DFT results

Crystal, Space group, Case, Method, Result
WMo9Ge6, C2, -, r²SCAN, a-axis length 11.02 angstrom; lattice parameter b 9.835 angstrom; c 4.979 angstrom
CaV2O6, C2/c, "(001) surface, 5.6 Å film", HISS, conduction band minimum below the vacuum level 4.89 eV
InGaAl2B2As6, Pm, -, HSE, mixing enthalpy with respect to Pm InAlBAs3 and Pm GaAlBAs3 2.407 meV/atom
Cs2LiSb(0 1 0), Cmcm, 8.7-Å-thick slab, HSE, computed lowest direct bandgap 0.657 eV